Calculated properties

tetragonal ordered Hg₀.₅Zn₀.₅SnAs₂ in I4̄, temperature: 300 by HSE06 hybrid DFT (remark: without scattering by electrons) → lattice thermal conductivity (LTC) along the highest-LTC direction, HSE06-BTE, 300 K 4.83 W/m·K, mean lattice contribution to the thermal conductivity at 300 K with all elements monoisotopic (Boltzmann equation, HSE06) 4.83 W/m·K, κ_lat (a axis, 300 K, HSE06 BTE) 4.83 W/m·K, lattice thermal conductivity along the b axis at 300 K from the Boltzmann transport equation with HSE06 4.83 W/m·K, lattice part of the thermal conductivity parallel to c at 300 K (Boltzmann transport theory, HSE06 hybrid DFT) 4.67 W/m·K
titanite-type CaAlSiO₄F by HSE06 hybrid DFT → lattice thermal conductivity (LTC) along the highest-LTC direction, HSE06-BTE, 300 K 8.99 W/m·K
cubic pyrochlore yttrium pyrogermanate by HSE06 hybrid DFT → lattice thermal conductivity (LTC) along the highest-LTC direction, HSE06-BTE, 300 K 6.39 W/m·K
monoclinic ordered CuGaSe₁.₅S₀.₅ in C2, temperature: 300 by HSE06 hybrid DFT → lattice thermal conductivity (LTC) along the highest-LTC direction, HSE06-BTE, 300 K 6.49 W/m·K, mean lattice contribution to the thermal conductivity at 300 K with all elements monoisotopic (Boltzmann equation, HSE06) 6.04 W/m·K, proportion of heat-carrying phonon scattering due to 4-phonon interactions at 300 K (Peierls-Boltzmann equation, HSE06 hybrid functional) 13.0 %, phonon MFP at 50% of cumulative κL at 300 K from the HSE06 Boltzmann transport equation 148.8 nm, κ_lat (a axis, 300 K, HSE06 BTE) 6.42 W/m·K, lattice thermal conductivity along the b axis at 300 K from the Boltzmann transport equation with HSE06 5.81 W/m·K
rhombohedral ordered Hg₀.₂Cd₀.₈S in R3m, temperature: 300 by HSE06 hybrid DFT → lattice thermal conductivity (LTC) along the highest-LTC direction, HSE06-BTE, 300 K 5.10 W/m·K, mean lattice contribution to the thermal conductivity at 300 K with all elements monoisotopic (Boltzmann equation, HSE06) 4.40 W/m·K, proportion of heat-carrying phonon scattering due to 4-phonon interactions at 300 K (Peierls-Boltzmann equation, HSE06 hybrid functional) 29.9 %, phonon MFP at 50% of cumulative κL at 300 K from the HSE06 Boltzmann transport equation 39.3 nm, κ_lat (a axis, 300 K, HSE06 BTE) 5.10 W/m·K, lattice thermal conductivity along the b axis at 300 K from the Boltzmann transport equation with HSE06 5.10 W/m·K
tetragonal ordered Mg₀.₅Cd₀.₂₅Zn₀.₂₅S in I4̄2m by HSE06 hybrid DFT → lattice thermal conductivity (LTC) along the highest-LTC direction, HSE06-BTE, 300 K 11.54 W/m·K, increase in lattice thermal conductivity on isotopic purification at 300 K (HSE06) 3.19 %
Cd2SnSiAs4 in I-4, temperature: 300 by HSE06 hybrid DFT → lattice thermal conductivity (LTC) along the highest-LTC direction, HSE06-BTE, 300 K 7.05 W/m·K, mean lattice contribution to the thermal conductivity at 300 K with all elements monoisotopic (Boltzmann equation, HSE06) 6.98 W/m·K, proportion of heat-carrying phonon scattering due to 4-phonon interactions at 300 K (Peierls-Boltzmann equation, HSE06 hybrid functional) 12.7 %, phonon MFP at 50% of cumulative κL at 300 K from the HSE06 Boltzmann transport equation 241.8 nm, κ_lat (a axis, 300 K, HSE06 BTE) 7.05 W/m·K, lattice thermal conductivity along the b axis at 300 K from the Boltzmann transport equation with HSE06 7.05 W/m·K
Na3MoN3 in Cc by HSE06 hybrid DFT → lattice thermal conductivity (LTC) along the highest-LTC direction, HSE06-BTE, 300 K 1.94 W/m·K
BaCa2Y6O12 in P-6, temperature: 300 by HSE06 hybrid DFT → lattice thermal conductivity (LTC) along the highest-LTC direction, HSE06-BTE, 300 K 5.01 W/m·K, mean lattice contribution to the thermal conductivity at 300 K with all elements monoisotopic (Boltzmann equation, HSE06) 3.02 W/m·K, proportion of heat-carrying phonon scattering due to 4-phonon interactions at 300 K (Peierls-Boltzmann equation, HSE06 hybrid functional) 7.6 %, phonon MFP at 50% of cumulative κL at 300 K from the HSE06 Boltzmann transport equation 10.9 nm, κ_lat (a axis, 300 K, HSE06 BTE) 2.02 W/m·K, lattice thermal conductivity along the b axis at 300 K from the Boltzmann transport equation with HSE06 2.02 W/m·K
Cd2Ge2AsP3 in C2 by HSE06 hybrid DFT → lattice thermal conductivity (LTC) along the highest-LTC direction, HSE06-BTE, 300 K 12.24 W/m·K
tetragonal Ga₂SiSe in I4̄2d, temperature: 300 by HSE06 hybrid DFT → lattice thermal conductivity (LTC) along the highest-LTC direction, HSE06-BTE, 300 K 10.92 W/m·K, mean lattice contribution to the thermal conductivity at 300 K with all elements monoisotopic (Boltzmann equation, HSE06) 10.83 W/m·K, proportion of heat-carrying phonon scattering due to 4-phonon interactions at 300 K (Peierls-Boltzmann equation, HSE06 hybrid functional) 9.1 %, phonon MFP at 50% of cumulative κL at 300 K from the HSE06 Boltzmann transport equation 113.9 nm, κ_lat (a axis, 300 K, HSE06 BTE) 10.92 W/m·K, lattice thermal conductivity along the b axis at 300 K from the Boltzmann transport equation with HSE06 10.92 W/m·K
MgZn4O5 in P3m1 by HSE06 hybrid DFT → lattice thermal conductivity (LTC) along the highest-LTC direction, HSE06-BTE, 300 K 40.88 W/m·K
matlockite-type barium fluoroiodide in P4/nmm, temperature: 300 by HSE06 hybrid DFT → lattice thermal conductivity (LTC) along the highest-LTC direction, HSE06-BTE, 300 K 1.47 W/m·K, mean lattice contribution to the thermal conductivity at 300 K with all elements monoisotopic (Boltzmann equation, HSE06) 1.23 W/m·K, proportion of heat-carrying phonon scattering due to 4-phonon interactions at 300 K (Peierls-Boltzmann equation, HSE06 hybrid functional) 16.2 %, phonon MFP at 50% of cumulative κL at 300 K from the HSE06 Boltzmann transport equation 5.6 nm, κ_lat (a axis, 300 K, HSE06 BTE) 1.47 W/m·K, lattice thermal conductivity along the b axis at 300 K from the Boltzmann transport equation with HSE06 1.47 W/m·K
KSi3As3 in Pbam, temperature: 300 by HSE06 hybrid DFT → lattice thermal conductivity (LTC) along the highest-LTC direction, HSE06-BTE, 300 K 4.86 W/m·K, mean lattice contribution to the thermal conductivity at 300 K with all elements monoisotopic (Boltzmann equation, HSE06) 2.18 W/m·K, proportion of heat-carrying phonon scattering due to 4-phonon interactions at 300 K (Peierls-Boltzmann equation, HSE06 hybrid functional) 11.2 %, phonon MFP at 50% of cumulative κL at 300 K from the HSE06 Boltzmann transport equation 13.0 nm, κ_lat (a axis, 300 K, HSE06 BTE) 1.08 W/m·K, lattice thermal conductivity along the b axis at 300 K from the Boltzmann transport equation with HSE06 0.48 W/m·K
orthorhombic CuInSeS in I2₁2₁2₁, temperature: 300 by HSE06 hybrid DFT → lattice thermal conductivity (LTC) along the highest-LTC direction, HSE06-BTE, 300 K 5.90 W/m·K, mean lattice contribution to the thermal conductivity at 300 K with all elements monoisotopic (Boltzmann equation, HSE06) 5.74 W/m·K, proportion of heat-carrying phonon scattering due to 4-phonon interactions at 300 K (Peierls-Boltzmann equation, HSE06 hybrid functional) 16.6 %, phonon MFP at 50% of cumulative κL at 300 K from the HSE06 Boltzmann transport equation 198.5 nm, κ_lat (a axis, 300 K, HSE06 BTE) 5.90 W/m·K, lattice thermal conductivity along the b axis at 300 K from the Boltzmann transport equation with HSE06 5.52 W/m·K
trigonal Hf₂(CN₂)N₂ in P3̄m1, temperature: 300 by HSE06 hybrid DFT → lattice thermal conductivity (LTC) along the highest-LTC direction, HSE06-BTE, 300 K 3.38 W/m·K, mean lattice contribution to the thermal conductivity at 300 K with all elements monoisotopic (Boltzmann equation, HSE06) 3.36 W/m·K, proportion of heat-carrying phonon scattering due to 4-phonon interactions at 300 K (Peierls-Boltzmann equation, HSE06 hybrid functional) 23.4 %, phonon MFP at 50% of cumulative κL at 300 K from the HSE06 Boltzmann transport equation 8.5 nm, κ_lat (a axis, 300 K, HSE06 BTE) 3.38 W/m·K, lattice thermal conductivity along the b axis at 300 K from the Boltzmann transport equation with HSE06 3.38 W/m·K
calcio-olivine (dicalcium silicate), temperature: 300 by HSE06 hybrid DFT → lattice thermal conductivity (LTC) along the highest-LTC direction, HSE06-BTE, 300 K 8.30 W/m·K, mean lattice contribution to the thermal conductivity at 300 K with all elements monoisotopic (Boltzmann equation, HSE06) 7.02 W/m·K, proportion of heat-carrying phonon scattering due to 4-phonon interactions at 300 K (Peierls-Boltzmann equation, HSE06 hybrid functional) 4.5 %, phonon MFP at 50% of cumulative κL at 300 K from the HSE06 Boltzmann transport equation 27.5 nm, κ_lat (a axis, 300 K, HSE06 BTE) 4.99 W/m·K, lattice thermal conductivity along the b axis at 300 K from the Boltzmann transport equation with HSE06 7.40 W/m·K
chalcopyrite magnesium silicon arsenide by HSE06 hybrid DFT → lattice thermal conductivity (LTC) along the highest-LTC direction, HSE06-BTE, 300 K 19.93 W/m·K, increase in lattice thermal conductivity on isotopic purification at 300 K (HSE06) 1.17 %
rhombohedral La₄Ti₃O₁₂ (lanthanum titanium oxide) in R3̄ by HSE06 hybrid DFT → lattice thermal conductivity (LTC) along the highest-LTC direction, HSE06-BTE, 300 K 2.67 W/m·K
rhombohedral Ba₄SnO₆ (barium tin oxide) in R3̄c by HSE06 hybrid DFT → lattice thermal conductivity (LTC) along the highest-LTC direction, HSE06-BTE, 300 K 2.88 W/m·K
monoclinic arsenic triselenide in P2₁/c, temperature: 300 by HSE06+D3 → lattice thermal conductivity (LTC) along the highest-LTC direction, HSE06-BTE, 300 K 3.52 W/m·K, mean lattice contribution to the thermal conductivity at 300 K with all elements monoisotopic (Boltzmann equation, HSE06) 2.25 W/m·K, proportion of heat-carrying phonon scattering due to 4-phonon interactions at 300 K (Peierls-Boltzmann equation, HSE06 hybrid functional) 7.4 %, phonon MFP at 50% of cumulative κL at 300 K from the HSE06 Boltzmann transport equation 18.8 nm, κ_lat (a axis, 300 K, HSE06 BTE) 2.17 W/m·K, lattice thermal conductivity along the b axis at 300 K from the Boltzmann transport equation with HSE06 0.95 W/m·K; vs experiment: As2Se3 (phase not stated): thermal conductivity = 1.4 W/(m K) (polycrystal, 300 K, approximate value)
tetragonal Ca₃SnTe₄ (calcium tin telluride) in P4/mmm, temperature: 300 by HSE06 hybrid DFT → lattice thermal conductivity (LTC) along the highest-LTC direction, HSE06-BTE, 300 K 2.59 W/m·K, mean lattice contribution to the thermal conductivity at 300 K with all elements monoisotopic (Boltzmann equation, HSE06) 2.18 W/m·K, proportion of heat-carrying phonon scattering due to 4-phonon interactions at 300 K (Peierls-Boltzmann equation, HSE06 hybrid functional) 26.1 %, phonon MFP at 50% of cumulative κL at 300 K from the HSE06 Boltzmann transport equation 7.0 nm, κ_lat (a axis, 300 K, HSE06 BTE) 2.59 W/m·K, lattice thermal conductivity along the b axis at 300 K from the Boltzmann transport equation with HSE06 2.59 W/m·K
chalcopyrite zinc tin phosphide in I4̄2d by HSE06 hybrid DFT → lattice thermal conductivity (LTC) along the highest-LTC direction, HSE06-BTE, 300 K 39.16 W/m·K
tetragonal AgZn₂GaS₄ (silver zinc gallium sulfide) in I4̄2m by HSE06 hybrid DFT → lattice thermal conductivity (LTC) along the highest-LTC direction, HSE06-BTE, 300 K 5.84 W/m·K